Calculated properties

We ran LAK on r²SCAN geometries on β-Ga2O3 (C2/m) with Nb on 4.17% of the Ga sites (1.6×10²¹ cm⁻³) (periodic array of neutral dopants, site beside 6 O, at the undoped r2SCAN lattice, site symmetry m, no spin-orbit coupling) (remark: not checked against measurements; dopant states pin the Fermi level, so the carrier count is an estimate) and found that its mean energy of the minority-spin Nb d level in the conduction band (above the valence band edge) is 5.98 eV, its bottom of the minority-spin Nb d level in the conduction band (above the valence band edge) is 5.53 eV, its top of the minority-spin Nb d level in the conduction band (above the valence band edge) is 6.43 eV, its occupancy of the minority-spin Nb d level in the conduction band is 0.0 % and its share on Nb of the minority-spin Nb d level in the conduction band is 62 %. When the P$_{C}$–C$_{i}$ center in 4H-SiC [P6$_{3}$mc] (4H polytype, charge +1, on the C site with 4 Si at 1.89 Å) is calculated with r2SCAN (remark: such values missed their lab check; the frozen core may make Si's shifts 10 to 20% too large), the initial-state chemical shift of the silicon 2p binding energy for one atom 3.4 Å from the centre of the defect, referenced to the perfect lattice is 0.19 eV and the initial-state chemical shift of the silicon 2p binding energy for one atom 3.6 Å from the centre of the defect, referenced to the perfect lattice is 0.06 eV. When gaseous RhC22H38N4 in the saturated vapor over solid Rh2(C11H19N2)4 (C11H19N2 has SMILES CC(C)(C)c1cc(C(C)(C)C)[n-]n1) (molecular crystal, space group C2/c, 2 formula units per primitive cell) is calculated with rev-vdW-DF2 (remark: this method missed its lab check on differences between like compounds; melting and decomposition are ignored; this method overstates metal-organics' vapor pressures, on average over tenfold; this functional's sublimation energies depend on the pseudopotentials), the vapor mole fraction y$_{i}$ at P$_{sat}$ = 1 Torr is 1e-09. When an In atom (bonded to 5 O and 1 H; to 6 O without the defect; 2.28 Å from the defect) at an O vacancy holding one H (charge +1; as H on metal; the missing O was bonded to 2 In and 1 Ga; nearest metals Ga at 1.8 Å, In at 2.3 Å, In at 2.4 Å, Ga at 3.3 Å and Zn at 3.4 Å) in underdense amorphous InGaZnO$_{4}$ of density 4.75 g/cm³ is calculated with r2SCAN (remark: not checked against measurements; a learned potential made the glass; without the cell's charged background, about 0.2 eV higher per unit of positive charge; with the core hole its sign may differ), the In 1s BE shift (initial state only) vs. mean In BE of the defect-free film is 0.65 eV and the In 1s binding energy shift in the initial-state approximation, relative to the same atom without the defect is 0.70 eV.